Simulation summary

Within PET-OMAD-S+D3(BJ) (machine-learned potential), MgHg2Zn5S8 [P3m1] is found to have a lowest optical phonon frequency at Γ (imaginary shown as negative) of 20.00 cm-1. Sr2Li2MgO2Se2 [I4/mmm] was studied in PBEsol (remark: without LO-TO splitting), where its highest Γ-point phonon frequency equals 538 cm-1.